Ba$_{3}$Al$_{2}$Si$_{2}$ (001) surface [No. 71] by DFT-r2SCAN (remark: on (001), next to Al, Ba and Si) → r2SCAN energy of N$_{2}$ fragments coadsorbed on neighboring sites -2.36 eV
La$_{6}$Fe$_{9}$Al$_{5}$ (001) surface [No. 140] by DFT-r2SCAN (remark: on (001), next to Al and La) → r2SCAN energy of N$_{2}$ fragments coadsorbed on neighboring sites -4.88 eV
o-Fe$_{3}$B (011) surface by DFT-r2SCAN (remark: on (011), next to B and Fe) → r2SCAN energy of N$_{2}$ fragments coadsorbed on neighboring sites -1.05 eV
Hf$_{3}$SnN$_{2}$ (10$\bar{1}$0) surface [No. 194] by DFT-r2SCAN (remark: on (10−10), next to Hf) → r2SCAN energy of N$_{2}$ fragments coadsorbed on neighboring sites -1.31 eV
Ra$_{3}$Ga$_{5}$ (0001) surface [No. 194] by DFT-r2SCAN (remark: on (0001), next to Ga and Ra) → r2SCAN energy of N$_{2}$ fragments coadsorbed on neighboring sites -0.90 eV
Pr$_{2}$Ni$_{2}$Sn (001) surface [No. 71] by DFT-r2SCAN (remark: on (001), next to Ni, Pr and Sn) → r2SCAN energy of N$_{2}$ fragments coadsorbed on neighboring sites -1.15 eV
ordered FeGa$_{0.2}$Al$_{0.8}$ (001) surface [No. 123] by DFT-r2SCAN (remark: on (001), next to Al and Fe) → r2SCAN energy of N$_{2}$ fragments coadsorbed on neighboring sites 0.10 eV
Sm$_{2}$Mg$_{2}$Zn$_{15}$ (0001) surface [No. 166] by DFT-r2SCAN (remark: on the SmZn3 side of (0001), next to Mg, Sm and Zn) → r2SCAN energy of N$_{2}$ fragments coadsorbed on neighboring sites -1.17 eV
CaNi4Ga2 [P42/mnm], (310) surface by DFT-r2SCAN (remark: on (310), next to Ca, Ga and Ni) → r2SCAN energy of N$_{2}$ fragments coadsorbed on neighboring sites -1.33 eV
Pr$_{3}$InO (100) surface [No. 221] by DFT-r2SCAN (remark: on the Pr2O side of (100), next to Pr) → r2SCAN energy of N$_{2}$ fragments coadsorbed on neighboring sites -3.25 eV
Mo2Ga [P-3m1], (01-11) surface by DFT-r2SCAN (remark: on (01−11), next to Ga and Mo) → r2SCAN energy of N$_{2}$ fragments coadsorbed on neighboring sites -1.93 eV
Fe2IrGa [F-43m], (110) surface by DFT-r2SCAN (remark: on (110), next to Fe and Ga) → r2SCAN energy of N$_{2}$ fragments coadsorbed on neighboring sites -0.13 eV
Ti$_{2}$GaGe$_{3}$ (001) surface [No. 38] by DFT-r2SCAN (remark: on the second side of (001), next to Ge and Ti) → r2SCAN energy of N$_{2}$ fragments coadsorbed on neighboring sites -0.90 eV
MnFeB3 [Cmcm], (131) surface by DFT-r2SCAN (remark: on (131), next to B, Fe and Mn) → r2SCAN energy of N$_{2}$ fragments coadsorbed on neighboring sites -0.31 eV